Computed values

Q: What does r2SCAN ΔSCF on r2SCAN+rVV10 geometries give for a surface Y atom (bonded to 5 O, and to C of the adsorbate; 0.9 Å below the adsorbate-free surface's top heavy atom) beside reacted SiMe3Cl (split into C3H9Si (on O and Y) and Cl (on Y)) on adsorbate-free Y2O3(111) in the bixbyite structure (coverage 0.52 per nm²) (remark: its lab check passed, but had no case like this; other products may be lower; less sure for a transition metal in a compound)?
A: The core-level Y 3d5/2 binding-energy shift (relative to the substrate's own line) is 0.40 eV, the initial-state part of the Y 3d5/2 shift (relative to the substrate's own line) is 0.33 eV and the final-state (screening) part of the Y 3d5/2 shift (relative to the substrate's own line) is 0.07 eV.